{"formula": "Ba2PbSnSe3S", "sg": "Pm", "xc": "HSE06 hybrid DFT", "ΔE_f [eV atom⁻¹]": -1.36}
{"formula": "AlV", "sg": "#8", "xc": "r2SCAN meta-GGA", "a-axis lattice constant [Å]": 9.449, "unit-cell parameter b [Å]": 3.253, "lattice parameter c [Å]": 5.791, "mass density [g/cc]": 4.577, "mean NN distance [Å]": 2.572, "angle between the a and c axes of the conventional cell [degrees]": 107.6}
{"formula": "MgSc2Pt2", "sg": "Immm", "xc": "GGA-PBEsol", "ΔE_f [eV atom⁻¹]": -0.97}
{"formula": "Ru2W2CN", "sg": "#44", "xc": "optB88-vdW", "density of states within about 0.2 eV of the Fermi energy [states/eV per atom]": 0.644}